First-principles data

compound & symmetry & system & method & remark & result \\
\hline
MnTiN$_{2}$ & No. 166 & neutral vacancy on the N sublattice & r2SCAN meta-GGA & - & change of the net moment by a vacancy 0.48 μB \\
Li$_{4}$Sr$_{3}$Si$_{2}$N$_{6}$ & No. 8 & - & r2SCAN meta-GGA & - & bulk modulus 75 GPa \\
Zr$_{3}$As$_{2}$ & No. 62 & - & r2SCAN meta-GGA & - & energy of formation -1.2 eV/atom \\
FeIrTa$_{2}$O$_{8}$ & No. 44 & - & r²SCAN+U & - & largest atomic moment 3.95 μB; magnetisation 0.00 T; lead of parallel spins over the best other order -12.1 meV per magnetic atom \\
BaCo2P2 & I4/mmm & - & r2SCAN meta-GGA & the magnetic order is undecided & largest atomic moment 0.55 μB; magnetisation 0.14 T; size of the spin polarisation at Fermi level 41 %; lead of parallel spins over the best other order 0.0 meV per magnetic atom \\
Sc$_{4}$Ta$_{4}$SiC$_{6}$ & No. 10 & - & r2SCAN meta-GGA & - & volume 14 Å³/atom \\
Sr$_{2}$Si$_{3}$O$_{8}$ & No. 14 & (001) facet & r2SCAN meta-GGA & - & surface energy 0.6 J/m2 \\
ScTaFe$_{4}$ & No. 187 & (10$\bar{1}$2) facet & r2SCAN meta-GGA & - & surface energy 2.6 J/m2 \\
Cu$_{5}$Hg$_{2}$BeGe$_{2}$Te$_{10}$ & No. 121 & nonmagnetic calculation & r2SCAN meta-GGA & - & volume 28 Å³/atom \\
Ag$_{11}$V$_{4}$O$_{16}$ & No. 2 & - & r2SCAN meta-GGA & - & energy of formation -1.3 eV/atom \\
Ca4Bi2Al8Te13 & I-4 & Br on Te's site & the study of a defect in HSE06 (with r²SCAN+rVV10's lattice and size correction) & - & Br's donor level below the conduction-band bottom, by HSE06 0.69 eV; defect's acceptor level by HSE06, above the valence-band top 1.39 eV; defect's deepest level by HSE06, from the nearer band edge 0.69 eV \\
CaAgMo$_{2}$O$_{8}$ & No. 5 & - & r²SCAN+U & - & volume 13 Å³/atom \\